Computed values

| Formula | Symmetry | Case | Theory | Average electron effective mass [mₑ] |
|---|---|---|---|---|
| CaMgP2Se6 | R3, #146 | freestanding sheet, 1 ML | vdW-DF-cx | 0.49 |